First-principles data

Compound	Symmetry	Case	Functional	Remark	Electron effective mass m* [mₑ]
Mg1 O2 Zn1	P3m1	-1.5% [11-20] uniaxial strain	PBEsol	-	0.25
NaBaHfNbO6	F-43m	-	PBEsol	-	0.48
LiLaS2	R-3m	-	WC	-	0.51
MgCdZn2O4	Pm	-	PBEsol	-	0.17
Cu4 S4 Zr1	I-42m	-	PBEsol	doubtful	0.53
In1 O8 Sc1 Ta2	P2	-	r2SCAN	-	1.39
As1 Au2 P1 S8	P-4	-	TM	-	1.29
Ba6 O8 Ti1	Fm-3m	-	r2SCAN	-	0.65
Cd1 P2 Si1	I-42d	-0.75% biaxial strain parallel to (001)	LDA	-	0.33
S	C2/c	-	rev-vdW-DF2	-	0.39
Br3 Cl4 Cs4 I1 Pb2	Amm2	-	PBEsol	-	0.30
Ruddlesden–Popper Sr3Ti2O7	-	under biaxial strain of -4.5% in the (110) plane, other dimensions fixed	r2SCAN	-	0.59
Sn4H8N2S2	C2/c	-	LDA	-	0.63
Pd3Nb2S8	P-3m1	-	r²SCAN+SOC	-	1.42
GaAlP2	P3m1	-	LDA	-	0.27
NaAg2GaCl6	R3	-	LDA	-	0.37
C8H14O4	P1	-1% biaxial strain parallel to (010)	r²SCAN+D3(BJ)	doubtful	6.96
Mg3Be4STe6	R3m	-	r2SCAN	-	0.41
RbCuF6	R-3	-	LDA	doubtful	5.07
C3H6N8	P-1	P = 1.5 GPa	LDA	doubtful	4.26
Ca2 F2 Te1	P-3m1	-1.5% biaxial strain parallel to (11-20)	HSE06	-	0.53
Cl4 Na2 Sn1	Cmmm	constrained to the Na2SnBr4 lattice	SCAN+rVV10	doubtful	0.76
Cl6 Na3 Sc1	R3	-	HSE06	doubtful	5.75
C4H4N6Te5	P21/c	-	MS-B86bl	doubtful	2.08